Crystal, Space group, Method, Result, lab value
Cu2Cd2O5, Pna21, r2SCAN, mass density 6.53 g/cm3; E_compound − E_competing phases 1 meV atom⁻¹; crystal binding energy relative to isolated atoms 3.64 eV atom⁻¹, -
Ag₂Pd₅Si₃, No. 62, r2SCAN, mass density 9.15 g/cm3; E_compound − E_competing phases 75 meV atom⁻¹; crystal binding energy relative to isolated atoms 4.46 eV atom⁻¹; total DOS at the Fermi energy 0.29 per eV per atom, -
NbO₆V₂, No. 29, r2SCAN+U, mass density 5.08 g/cm3; E_compound − E_competing phases 7 meV atom⁻¹, -
O₆RhRu₂, No. 136, r2SCAN, mass density 7.10 g/cm3; E_compound − E_competing phases -3 meV atom⁻¹; total DOS at the Fermi energy 0.23 per eV per atom, -
NaSbZn, No. 129, r2SCAN+rVV10, mass density 4.88 g/cm3; E_compound − E_competing phases 11 meV atom⁻¹; crystal binding energy relative to isolated atoms 2.26 eV atom⁻¹; total DOS at the Fermi energy 0.08 per eV per atom, -
AgF₃Ge, No. 14, r2SCAN, mass density 4.84 g/cm3; E_compound − E_competing phases 23 meV atom⁻¹; crystal binding energy relative to isolated atoms 3.80 eV atom⁻¹, -
Ag₂As₂BeCs₂, No. 12, r2SCAN, mass density 4.18 g/cm3; E_compound − E_competing phases 77 meV atom⁻¹; crystal binding energy relative to isolated atoms 2.73 eV atom⁻¹, -
FO₂Sb, No. 15, r2SCAN, mass density 5.70 g/cm3; E_compound − E_competing phases 40 meV atom⁻¹; crystal binding energy relative to isolated atoms 3.96 eV atom⁻¹, -
Fe₂O₅Ti, No. 5, r2SCAN+U, mass density 4.80 g/cm3, "Fe2O5Ti (pseudobrookite, Cmcm): density 4.36 g/cm³ (from X-ray cell)"
MnO3, R-3c, r2SCAN, mass density 4.49 g/cm3; E_compound − E_competing phases 516 meV atom⁻¹; crystal binding energy relative to isolated atoms 3.91 eV atom⁻¹; total DOS at the Fermi energy 0.27 per eV per atom, -
N₂SnZn, No. 26, r2SCAN, mass density 6.55 g/cm3; E_compound − E_competing phases -70 meV atom⁻¹; crystal binding energy relative to isolated atoms 3.67 eV atom⁻¹, -
Hf₄La₃N₃, No. 166, r2SCAN, mass density 9.79 g/cm3; E_compound − E_competing phases 137 meV atom⁻¹; crystal binding energy relative to isolated atoms 6.21 eV atom⁻¹; total DOS at the Fermi energy 0.61 per eV per atom, -
NiMnTi2N4, P4/mmm, r2SCAN, mass density 5.98 g/cm3; E_compound − E_competing phases 33 meV atom⁻¹; crystal binding energy relative to isolated atoms 5.66 eV atom⁻¹; total DOS at the Fermi energy 0.18 per eV per atom, -
MnNi₂Te₆, No. 162, r2SCAN+rVV10, mass density 7.24 g/cm3; E_compound − E_competing phases 36 meV atom⁻¹; crystal binding energy relative to isolated atoms 3.41 eV atom⁻¹; total DOS at the Fermi energy 0.38 per eV per atom, -
Fe₂O₆W, No. 41, r2SCAN+U, mass density 4.96 g/cm3; E_compound − E_competing phases 96 meV atom⁻¹, -
HTlV, No. 139, r2SCAN, mass density 9.13 g/cm3; E_compound − E_competing phases 311 meV atom⁻¹; crystal binding energy relative to isolated atoms 2.91 eV atom⁻¹; total DOS at the Fermi energy 0.43 per eV per atom, -